Simulation summary

LDA on r2SCAN+rVV10 geometries gives a 180° domain wall of (100) orientation in HfO2 in its polar orthorhombic Pca2_1 structure (tetragonal pattern unchanged, polar layers kept in register, -1% biaxial strain in the plane normal to the polar axis) (remark: not checked against measurements) a wall energy of 283.2 mJ/m² and a barrier for the whole wall to move one step (with oxygen staying in its cation tetrahedron) of 104.0 mJ/m².
HSE06 on r2SCAN+rVV10 geometries predicts that a 180° domain wall of (010) orientation in ZrO2 in its polar orthorhombic Pca2_1 structure (with the tetragonal pattern reversed and the polar layers in register, which is locally Pbca, strained across the polar axis by 0% along a and +3% along b) (remark: not checked against measurements) has a wall energy of 25.5 mJ/m² and a barrier for the whole wall to move one step (with oxygen crossing the cation plane) of 251.1 mJ/m².
HSE06 on r2SCAN+rVV10 geometries gives a 180° domain wall of (110) orientation in Hf0.5Zr0.5O2 in its polar orthorhombic Pca2_1 structure (a twin that exchanges a and b, by the operation (b,a,-c), cations ordered in planes that alternate along c) (remark: not checked against measurements) a wall energy of 474 mJ/m² and a barrier for the whole wall to move one step (with oxygen staying in its cation tetrahedron) of 98.3 mJ/m².
r2SCAN predicts that w-GaN with a 180° domain wall on (31-40) (array of kinks spaced 3.5 cells apart on an IDB*, wall moves as the kinks move, +3% equibiaxial strain in the (0001) plane) (remark: not checked against measurements) has a wall energy of 298.5 mJ/m², a barrier for the whole wall to move one step of 123.8 mJ/m² and a change in polarization across the wall of 246.3 μC/cm².